DFT results

[DD-PBE0] SiO2 [P21]: calculated band gap = 10.30 eV; vs experiment: SiO2 (quartz, P3121): band gap 9.0 eV (approximate)
[HSE06] TaNb3O8F4 [Pmm2]: calculated band gap = 3.48 eV
[HSEsol] PAs3Te6 [P21/m]: calculated band gap = 0.29 eV
[PBEsol+SOC] MnFe2PtPd2 [C2/m], on the lattice of MnFe2PtNi2: calculated band gap = 0.00 eV